Calculations on wolframite-type MnMoO4 (P2/c) with derived from Berry phases for the Born charges (r2SCAN+U) yield a largest principal Born charge of Mo of 7.59 e.